Computed values

Li5CoSeO2 (space group P4/mmm) | HSE06 | magnetic moment 0.22 μB per atom
CuF5Zn (space group C2/m) | SevenNet-0 (machine-learned potential) | bulk modulus 47 GPa
BiLa4S7 (space group P-4m2), at 1 GPa | LDA | electronic DOS in a window of about ±0.4 eV centered on the Fermi energy 0.216 states/eV per atom
CBr2OS (space group P21/c) | rMS-RPBEl | hole conductivity effective mass (directional harmonic mean) 3.026 mₑ
AuCl4K5 (space group C2/m) | r2SCAN-L (remark: doubtful) | effective mass of electrons 0.65 mₑ
Au3CrPd4 (space group I4/mmm), ferromagnetic order | LDA | electronic DOS in a window of about ±0.4 eV centered on the Fermi energy 0.804 states/eV per atom | spin polarization ratio near the Fermi energy 46.16 % | highest spin moment of any atom 2.972 μ_B
RuCo4Ag3 (space group Pmmm) | MACE-MPA-0 (machine-learned potential) | bulk modulus 136 GPa
O3Pb2Zn (space group P-3m1) | LMBJ | effective mass of electrons 0.33 mₑ
MnNi6Pd2 (space group C2/m) | PBEsol+DMFT | maximum long-time d-shell magnetic moment in the paramagnetic phase 3.717 μ_B | maximum instantaneous local moment of a d shell 3.846 μ_B
Br7STa3 (space group Cm), uniaxial ε_[010] = +3%, ε_⊥ = 0 | OFR2 | spectral reflectance at 589 nm 24.19 % | refractive index at 589 nm 2.876 | Im(ñ) at 589 nm 0.389 | refractive index at 193 nm 2.561 | Im(ñ) at 193 nm 1.465
BrF6Rb (space group R-3m) | r2SCAN | formation enthalpy -1.59 eV atom⁻¹
Pb2SeTe (space group R-3m) | RPA@r2SCAN | energy relative to the P4/mmm ordering -33.70 meV per atom